Simulation summary

Q: What does DFT (r2SCAN) give for CaLa2Ag2Al7 (R-3m)?
A: The elastic shear modulus is 45.9 GPa, the Young's modulus (Y) is 114 GPa, the Poisson's ratio ν is 0.24, the mass density is 4.78 g/cc, the bulk modulus −V(∂P/∂V) is 73.3 GPa and the universal anisotropy index A^U is 0.08.